First-principles data

1. (001)-oriented polar orthorhombic Hf0.5Zr0.5O2 (space group Pca2_1) between short-circuited oxygen-terminated RuO2(100) electrodes, 6 cation planes thick, ordered alloy, rutile RuO2 strained to fit the film, abrupt single-domain model, polarization counted from cubic fluorite, polarity named as it started, at the interface that the polarization points away from: r²SCAN+rVV10 (remark: not checked against measurements; the film distorted out of its phase; the film reconstructed here) areal density of contacts between zirconium in the film and oxygen in the electrode 5.0 per nm², minimum d(Zr–O) across the interface (film Zr, electrode O) 2.11 Å, mean contact distance between the film's zirconium and the electrode's oxygen atoms 2.27 Å, areal density of contacts between zirconium in the film and ruthenium in the electrode 8.8 per nm², minimum d(Zr–Ru) across the interface (film Zr, electrode Ru) 2.90 Å, mean contact distance between the film's zirconium and the electrode's ruthenium atoms 3.42 Å